Simulation summary

Crystal  Space group  Functional  Result
cubic MnRh2S4  Fd-3m, no. 227  r²SCAN+rVV10  volume 18 Å³/atom
triclinic Cu2Zr2O5  P-1, no. 2  DFT-r2SCAN  energy of formation -2.5 eV/atom
RhNbF8  P21/c  r²SCAN+rVV10  density 4.20 g/cm³; energy above competing phases 83 meV/atom; cohesive energy 4.63 eV/atom
monoclinic Na4WSe4S  P2_1, no. 4  DFT-r2SCAN  density 3.60 g/cm³; energy above competing phases 43 meV/atom; cohesive energy 3.50 eV/atom
Cr2SiOSe4  R3m  PET-OMat, harmonic, on a structure that the potential relaxed and DFT didn't  lowest optical phonon at Γ (negative if imaginary) by a learned potential 11 cm⁻¹; highest phonon at Γ without the LO shift by a learned potential 1167 cm⁻¹; lowest phonon among the waves that double the cell (negative if imaginary) by a learned potential 5 cm⁻¹; most imaginary phonon (negative, or 0 if there is none) by a learned potential 0 cm⁻¹; top of the phonon spectrum by a learned potential 1167 cm⁻¹; mean phonon frequency by a learned potential 241 cm⁻¹
rhombohedral ZrTi3CrMn3Fe4 (10-14) surface  R3m, no. 160  DFT-r2SCAN  surface energy 2.5 J/m2
monoclinic CoGeS4  P2, no. 3  r²SCAN+rVV10  volume 19 Å³/atom
rhombohedral Y2NiRuHg2Zn6  R3m, no. 160  DFT-r2SCAN  density 9.42 g/cm³; cohesive energy 2.72 eV/atom; states at Fermi level 0.05 per eV per atom
monoclinic ordered In2.5Al0.5O2  P2/m, no. 10  DFT-r2SCAN  energy of formation -1.5 eV/atom
Bi2SiTe5  P-1  r²SCAN+rVV10  volume 34 Å³/atom
PbNiO3  R3c  r²SCAN+U  energy of formation -1.1 eV/atom
monoclinic Tl3ScO3  C2/m, no. 12  DFT-r2SCAN  density 7.82 g/cm³; cohesive energy 4.38 eV/atom
MnPd4H  Amm2  DFT-r2SCAN  energy of formation -0.3 eV/atom
tetragonal CaCoN (100) surface  P4_2/mmc, no. 131  DFT-r2SCAN  surface energy 1.6 J/m2
tetragonal IrCu2Ag  P4/nmm, no. 129  DFT-r2SCAN  density 13.07 g/cm³; energy above competing phases 34 meV/atom; cohesive energy 4.41 eV/atom; states at Fermi level 0.44 per eV per atom
CuFeIn2O5  P-6m2  r²SCAN+U  gain of the lowest order found, collinear or not, over the try's own 13.2 meV per magnetic atom; gain of a non-collinear order with the crystal held 17.2 meV per magnetic atom; angle between the nearest spins that lie on no one line 120 °; gain of a non-collinear order over the lowest collinear one 13.2 meV per magnetic atom; gain of a non-coplanar order over the lowest flat or collinear one 0.0 meV per magnetic atom; lead of the lowest order, collinear or not, over parallel spins 207 meV per magnetic atom